Calculations on a neutral Ti vacancy (site 2 of 3) in Ti4Mo3Al9 in P4/mmm (32-atom cell, from the pure elements) with DFT-r2SCAN yield an E_f of 1.83 eV.
Calculations on a neutral zinc monovacancy in ScHfRhZn in F-43m (32-atom supercell, referenced to the pure elements) with DFT-PBEsol yield an E_f of 0.97 eV.
With DFT-PBEsol, we obtain for a neutral zinc monovacancy in BaMgAu2Zn2 in C2/m (24-atom supercell, referenced to the pure elements) an E_f of 0.86 eV.
With DFT-r2SCAN, we obtain for a neutral lanthanum monovacancy (16-fold site) in LaPtNi2 in C2/m (36-atom supercell, referenced to the pure elements) an E_f of 1.86 eV.
Calculations on a neutral Ge vacancy (next to 3 S and 3 Te) in Sn2Ge2STe3 in R3m (32-atom cell, from the pure elements) with DFT-HSE06 (remark: doubtful: it includes the strain energy of another functional's geometry) yield an E_f of 0.51 eV.
Calculations on a neutral zirconium monovacancy in Zr3Ti3GaSb2 in P-62m (27-atom supercell, referenced to the pure elements) with PET-OMat-S (machine-learned potential) yield an E_f of 2.86 eV.
With DFT (LDA), we obtain for a neutral gallium monovacancy (site 3 of 3) in Ga5AlP2Sb4 in P1 (24-atom supercell, referenced to the pure elements) (remark: doubtful: it includes the strain energy of another functional's geometry) an E_f of 2.60 eV.
Calculations on a neutral zinc monovacancy (site 1 of 3) in Sr4Zn3Ge in Pmm2 (32-atom supercell, referenced to the pure elements) with r²SCAN+D3(BJ)-ATM yield an E_f of 0.72 eV.
Calculations on a neutral molybdenum monovacancy (site 3 of 4) in MoO3 in P1 (supercell of 32 atoms, under molybdenum-rich conditions) with SCAN+rVV10 (remark: doubtful: it includes the strain energy of another functional's geometry) yield an E_f of 12.49 eV.
Calculations on a neutral nitrogen self-interstitial in ScHf3N2 in P-3m1 (36-atom supercell, referenced to the pure elements) with MACE-MPA-0 (machine-learned potential) yield an E_f of -3.34 eV.
With r²SCAN+SOC, we obtain for a neutral bismuth monovacancy in Sc8Bi3AsTe4 in R-3m (32-atom supercell, referenced to the pure elements) (remark: doubtful: it includes the strain energy of another functional's geometry) an E_f of 2.90 eV.
Calculations on a neutral Si vacancy in La2CuSi in R3m (32-atom cell, from the pure elements) with DFT-PBEsol yield an E_f of 2.69 eV.
With DFT-HSE06, we obtain for a neutral indium-on-palladium antisite in PdNiCuIn2 in P3m1 (30-atom supercell, referenced to the pure elements) (remark: doubtful: it includes the strain energy of another functional's geometry) an E_f of 0.67 eV.
Calculations on a neutral H interstitial in Pb3Sn2HgTe6 in Pm (24-atom cell, from the pure elements) with PET-MAD-S 1.6 (machine-learned potential) yield an E_f of 1.20 eV.
Calculations on a neutral La vacancy (next to 2 As and 4 Se) in La8As3Se5 in R-3m (32-atom cell, from the pure elements) with SevenNet-0 (machine-learned potential) yield an E_f of 2.46 eV.
With rVV10, we obtain for a neutral selenium monovacancy (next to 2 Ta and 1 W) in TaWSe4 in Pmma (24-atom supercell, referenced to the pure elements) an E_f of 2.58 eV.
With PET-OMAD-S (machine-learned potential), we obtain for a neutral lanthanum monovacancy in La2Pd4Ge3Si in P-4m2 (30-atom supercell, referenced to the pure elements) an E_f of 4.15 eV.
Calculations on a neutral Au interstitial in Rb2KAu3Bi2 in R-3m (32-atom cell, from the pure elements) with DFT-r2SCAN (remark: doubtful) yield an E_f of 0.96 eV.
Calculations on a neutral yttrium monovacancy in Sr2YAgSe4 in P2/m (32-atom supercell, referenced to the pure elements) with r²SCAN+rVV10 (remark: doubtful: it includes the strain energy of another functional's geometry) yield an E_f of 8.05 eV.
With DFT-HSE06, we obtain for a neutral germanium monovacancy (site 11 of 15) in Ge15Si in P1 (supercell of 32 atoms, under germanium-rich conditions) (remark: doubtful: it includes the strain energy of another functional's geometry) an E_f of 2.89 eV.
With MACE-MPA-0 (machine-learned potential), we obtain for a neutral gold-on-germanium antisite in SrAuAl4Ge2 in R-3m (32-atom supercell, referenced to the pure elements) an E_f of -0.18 eV.
Calculations on a neutral gallium monovacancy (11-fold site) in ScIr2Ga4 in R-3m (49-atom supercell, referenced to the pure elements) with vdW-DF2 (remark: doubtful: it includes the strain energy of another functional's geometry) yield an E_f of 0.02 eV.
With DFT-PBEsol, we obtain for a neutral Co vacancy in Sc2Ru3Co in R-3m (24-atom cell, from the pure elements) an E_f of 1.70 eV.
Calculations on a neutral vanadium monovacancy (6-fold site) in Ti2V11 in R-3m (supercell of 52 atoms, under vanadium-rich conditions) with DFT-PBEsol yield an E_f of 0.74 eV.